Calculated properties

LAK ΔSCF on r²SCAN geometries gives a Ti atom (bonded to 3 N at 2.07 to 2.11 Å and 1 O at 2.15 Å; 4.1 Å from the defect's centre; in the electrode's outer plane that the polarization points away from) at F on O's site (1.4 Å outside the electrode's outer plane that the polarization points away from) in a stack of orthorhombic Hf0.5Zr0.5O2 sandwiched between two TiN(111) electrodes (remark: atoms' shifts narrowly missed their lab check; one small model of the interface; atoms move off their sites; the stack's own moments are left out) a core-level Ti 2p3/2 binding energy (from the Fermi level, calibrated to one measured line) of 454.74 eV and a core-level Ti 2p binding-energy shift (relative to the mean line inside the electrode without the defect) of -0.24 eV.
r²SCAN ΔSCF on r²SCAN+rVV10 geometries predicts that a surface Ti atom (bonded to 5 N, and to O of the adsorbate; 0.1 Å below the adsorbate-free surface's top heavy atom) beside intact adsorbed COS on bare TiN (100) substrate (surface coverage 0.86 nm⁻²) (remark: its lab check passed, but had no case like this; its calibration, in a metal, may not carry over) has a core-level Ti 2p3/2 binding energy (from the Fermi level, calibrated to one measured line) of 454.97 eV.
HSE06 ΔSCF on r²SCAN+rVV10 geometries predicts that a Ti atom (in Br2Ti; bonded to 2 Br, and to 2 O of the surface) of the adsorbed product of the step O-H* + O-TiBr3* → (O)2TiBr2* + HBr (earlier: TiBr4 binds at O-H and loses Br as HBr) on hydroxylated anatase TiO2(001) at a terminal OH coverage of 4.7 nm⁻² (surface coverage 0.78 nm⁻²) (remark: its lab check passed, but had no case like this; the real surface's full reconstruction is left out; its calibration, in a metal, may not carry over; the product may have lower forms; less sure for a transition metal in a compound) has a core-level Ti 2p3/2 binding energy (from the vacuum level of the adsorbate-free surface, calibrated to one measured line) of 462.98 eV.
PBEsol ΔSCF on r²SCAN geometries gives a Ti atom (bonded to 1 H at 1.95 Å, 3 N at 2.03 to 2.10 Å and 1 O at 2.21 Å; bonded to the added H; in the electrode's outer plane) at interstitial H (0.9 Å outside the electrode's outer plane) in a stack of TiN(111)/monoclinic HfO2(001)/TiN(111) capacitor (remark: atoms' shifts narrowly missed their lab check; one small model of the interface) a core-level Ti 2p3/2 binding energy (from the Fermi level, calibrated to one measured line) of 455.11 eV, a core-level Ti 2p binding-energy shift (relative to the mean line inside the electrode without the defect) of -0.53 eV, an initial-state part of the Ti 2p shift (relative to the mean line inside the electrode without the defect) of -0.40 eV and a final-state (screening) part of the Ti 2p shift (relative to the mean line inside the electrode without the defect) of -0.13 eV.
r²SCAN ΔSCF on r²SCAN+rVV10 geometries predicts that a Ti atom (in I3Ti; bonded to 3 I, and to 4 Rh of the surface) of reacted TiI4 (split into I3Ti (on Rh) and I (on Rh)) on clean Rh(111) (surface coverage 1.01 nm⁻²) (remark: its lab check passed, but had no case like this; its calibration, in a metal, may not carry over; other products may be lower; less sure for a transition metal in a compound) has a core-level Ti 2p3/2 binding energy (from the Fermi level, calibrated to one measured line) of 454.43 eV.
PBEsol ΔSCF on r²SCAN+rVV10 geometries predicts that a surface Ti atom (bonded to 8 Si, and to Cl of the adsorbate; 0.1 Å above the adsorbate-free surface's top heavy atom; one of 2 alike) beside reacted SnCl4 (split into Cl2Sn (on Si and Ti) and 2 × Cl (on Ti)) on pristine (001) facet of C54-type TiSi2 (surface coverage 0.64 nm⁻²) (remark: its lab check passed, but had no case like this; the thin slab distorts; the surface is metastable, as it has a lower form; its calibration, in a metal, may not carry over; other products may be lower) has a core-level Ti 2p3/2 binding energy (from the Fermi level, calibrated to one measured line) of 454.20 eV.